formula	system	functional	net spin within the atom's Voronoi cell [electrons]	N_d↑ − N_d↓ in the atom's PAW sphere [electrons]
monoclinic hafnium oxide	Ca dopant on a Hf site adjacent to a W dopant on a Hf site (Ca_Hf–W_Hf), charge -2, spin 1, about C1 symmetry, nucleus: Hf with 7 O at 2.04 to 2.24 Å, 3.4 Å from the atom with the most spin	HSE	0.006	0.005